- cubic PdNiZnIn (space group F-43m, no. 216): hybrid DFT (HSE06) (remark: doubtful: it includes the strain energy of another functional's geometry) ΔEf -0.42 eV/atom
- hexagonal MnPdNi (space group P-6m2, no. 187): r²SCAN+rVV10 calculated E_gap 0.00 eV